Computed values

When cubic Rb₃TaTe₄ [I4̄3m] is calculated with optB86b-vdW, the reciprocal of the direction-averaged inverse hole effective mass is 0.869 m_e.
We ran DFT (LDA) on rhombohedral RbBr [R3m] (at the lattice parameters of RbCl) and found that its reciprocal of the direction-averaged inverse hole effective mass is 0.931 m_e.
We ran DFT-PBEsol on BAl3P4 [Amm2] and found that its reciprocal of the direction-averaged inverse hole effective mass is 0.331 m_e.
We ran PBEsol+U on Pb2NiF6 [P-3m1] and found that its reciprocal of the direction-averaged inverse hole effective mass is 4.517 m_e, its polycrystalline shear modulus in the Voigt-Reuss-Hill approximation is 33.00 GPa, its Hill Young's modulus EH is 89.14 GPa, its single-crystal elastic constant C11 is 130.7 GPa, its single-crystal elastic constant C12 is 73.03 GPa and its single-crystal elastic constant C13 is 84.25 GPa.
When MgIn2HfN4 [P2/m] is calculated with DFT (LDA), the reciprocal of the direction-averaged inverse hole effective mass is 0.462 m_e.
We ran DFT-r2SCAN on BaCdSeTe [R3m] (remark: doubtful) and found that its reciprocal of the direction-averaged inverse hole effective mass is 0.592 m_e.
When trigonal Tl₂LiCrH₆ [P3̄m1] is calculated with MS2, the reciprocal of the direction-averaged inverse hole effective mass is 0.432 m_e and the maximum spin magnetic moment on a single atom is 2.579 μB.
We ran SCAN+rVV10 on beta-cristobalite SiO₂ [I4̄2d] (+1.2% (100) biaxial strain) and found that its reciprocal of the direction-averaged inverse hole effective mass is 3.241 m_e, its E_strain is 1.110 meV/atom and its half-trace of the in-plane stress tensor (compression negative) is 1.315 GPa.
When C16H24Br4CuN2 [C2] (on the lattice of C16H24Cl4CuN2) is calculated with HSE06+D3 (remark: doubtful), the reciprocal of the direction-averaged inverse hole effective mass is 3.963 m_e.
We ran mBEEF on ZnS [Cmcm] and found that its reciprocal of the direction-averaged inverse hole effective mass is 0.447 m_e. When ZnS (wurtzite, P63mc) is measured, the hole mass is 0.6 m_e.
We ran DFT-r2SCAN on rhombohedral Mg₄Zn₃O₇ [R3̄m] (at 4 GPa) and found that its reciprocal of the direction-averaged inverse hole effective mass is 1.245 m_e.
When tetragonal Na₂InAlSe₄ [I4̄] is calculated with DFT-PBEsol, the reciprocal of the direction-averaged inverse hole effective mass is 0.546 m_e, the polycrystalline shear modulus in the Voigt-Reuss-Hill approximation is 7.76 GPa, the Hill Young's modulus EH is 21.19 GPa, the single-crystal elastic constant C11 is 57.08 GPa and the single-crystal elastic constant C12 is 24.76 GPa.
We ran DFT-PBEsol on monoclinic In₃GaAl₆As₆Sb₄ [C2] (+2% axial strain in the [100] direction) and found that its reciprocal of the direction-averaged inverse hole effective mass is 0.114 m_e, its E_strain is 1.939 meV/atom and its uniaxial stress (tension positive) is 1.187 GPa.
When Rh2O3(II)-type Al₂O₃ is calculated with DFT-r2SCAN, the reciprocal of the direction-averaged inverse hole effective mass is 1.107 m_e.
We ran TASK on rhombohedral CIN [R3m] (remark: doubtful) and found that its reciprocal of the direction-averaged inverse hole effective mass is 2.297 m_e.
When orthorhombic Li₂CuTaSe₂S₂ [Fmm2] is calculated with DFT-r2SCAN (remark: doubtful), the reciprocal of the direction-averaged inverse hole effective mass is 1.523 m_e.
When trigonal Sr₂CdZnO₂Se₂ [P3m1] is calculated with LAK, the reciprocal of the direction-averaged inverse hole effective mass is 0.539 m_e.
When triclinic C₉H₆FNO₃Te [P1̄] is calculated with HSE12s (remark: doubtful), the reciprocal of the direction-averaged inverse hole effective mass is 2.949 m_e.
When tetragonal LiCu₂InTiSe₄ [P4̄2m] is calculated with AK13 (remark: doubtful), the reciprocal of the direction-averaged inverse hole effective mass is 1.074 m_e.
When orthorhombic InAl₃P₃Sb [Pmm2] (-1% axial strain in the [001] direction) is calculated with rSCAN, the reciprocal of the direction-averaged inverse hole effective mass is 0.288 m_e, the E_strain is 0.577 meV/atom and the uniaxial stress (tension positive) is -0.746 GPa.
When tetragonal CsMg₂Cd₂As₃ [P4̄m2] is calculated with rSCAN, the reciprocal of the direction-averaged inverse hole effective mass is 0.444 m_e.
When trigonal Na₂PbMnP₂O₈ [P3̄m1] is calculated with DFT-PBEsol (remark: doubtful), the reciprocal of the direction-averaged inverse hole effective mass is 2.911 m_e.
We ran r²SCAN+rVV10 on monoclinic Mg₂GeSiO₆ [Cc] and found that its reciprocal of the direction-averaged inverse hole effective mass is 2.346 m_e.
We ran DFT-PBEsol on monoclinic LaAlTiO₅ [C2/c] (+1.5% (001) biaxial strain) (remark: doubtful) and found that its reciprocal of the direction-averaged inverse hole effective mass is 3.732 m_e.